Computed values

## MnCsSb (space group P4/nmm), neutral native Mn interstitial (Mn(i)), 24-atom cell
PBEsol results
largest displacement of a host atom: 0.600 Å

## Ga2Al2PN3 (space group Fmm2), (110) surface, 9.5 Å film
HSE06@PBE results
IP: 5.0 eV

## cristobalite-type AlPO4 (space group I-4), (100) surface, 7.6 Å film
PBE results
electron affinity χ: 4.7 eV

## WZ InAs, (10-10) surface, 14.9 Å film
LAK results
IP: 5.1 eV
experiment: InAs (F-43m): ionisation energy 5.3 eV (photoemission threshold)

## ordered In0.5Ga0.5Se (space group P2/m)
SevenNet-l3i5 (machine-learned potential) results
θ_D from the mean sound velocity: 213.0 K

## AuH4CoO4 (space group P-1)
rVV10 results
E_f: -0.8 eV per atom

## Zn5S3SeTe (space group Imm2), (010) surface, 7.9 Å film
r2SCAN results
electron affinity χ: 3.4 eV

## VCo2Sn (space group Fm-3m)
PBE results
net magnetic moment μ: 0.7 μB/atom
experiment: saturation moment per atom 0.302 μB (L2_1 Heusler)

## GaAlIn2As3Sb (space group Pm), neutral As-on-In antisite (AsIn) (next to 2 As and 2 Sb), 32-atom cell, from the pure elements
PBEsol results
remark: doubtful: it includes the strain energy of another functional's geometry
E_form: 1.2 eV

## β-Si3N4 (space group P6_3/m), (0001) surface, 4.4 Å film
HSE06@PBE results
calculated band-gap energy: 2.6 eV
experiment: bulk Si3N4 (amorphous): band gap 5.0 eV (approximate value)

## Al3Sb2P (space group I-4m2), (100) surface, 6.4 Å film
PET-OMAD-S (machine-learned potential) results
surface energy σ: 0.7 J/m2

## FeSi-type CoGe, Zn replacing Co (ZnCo), 1 in 16
PBE results
remark: doubtful: the moment doesn't fit the electron count, so bands are partly filled on this k-mesh
net spin magnetisation per cell: 0.622 μ_B
max. atomic spin moment m_s: 0.073 μ_B